Calculated properties

A substitutional vanadium impurity at the Ta site (site 1 of 3) in monoclinic Ta6MoC7 (space group C2/m, #12) (1 in every 18 substituted) was studied in r2SCAN, where its unit cell dimension a equals 10.43 Å, its cell length b equals 3.132 Å, its lattice parameter c equals 9.423 Å, its average bond length at the dopant site (6 nearest neighbors) equals 2.198 Å and its relative variation of the volume per atom equals -0.707 %.
monoclinic NbWMo (space group C2/m, #12) was studied in r2SCAN, where its unit cell dimension a equals 9.600 Å, its cell length b equals 4.520 Å, its lattice parameter c equals 5.560 Å, its calculated density equals 12.57 g/cc, its average nearest-neighbor distance ⟨dNN⟩ equals 2.753 Å and its angle β between the conventional lattice vectors a and c equals 125.3 degrees.
Within r2SCAN, tetragonal Hf5Zn3 (space group P4/mmm, #123) is found to have a unit cell dimension a of 3.234 Å and a lattice parameter c of 14.57 Å.
A substitutional Sb impurity at the Bi site (Sb_{Bi}) (next to 3 Al and 1 Ga) in rhombohedral ordered Ga0.5Al0.5Bi (space group R3m, #160) (1 in every 14 substituted) was studied in r2SCAN, where its unit cell dimension a equals 4.489 Å, its lattice parameter c equals 21.98 Å, its average bond length at the dopant site (4 nearest neighbors) equals 2.688 Å and its relative variation of the volume per atom equals -0.708 %.